{"formula": "pristine palladium (111) substrate", "case": "surface Pd atom (bonded to 9 Pd, and to C of the adsorbate; 0.2 Å above the adsorbate-free surface's top heavy atom) beside the adsorbed product of the step AlMe3 → AlMe2* + Me*, coverage 0.95 per nm²", "xc": "r²SCAN+rVV10", "remark": "the product may have lower forms", "shortest Pd–Pd bond [Å]": 2.72, "d_max(Pd–Pd) [Å]": 2.87, "r(Pd_surf–C_ads) [Å]": 2.04}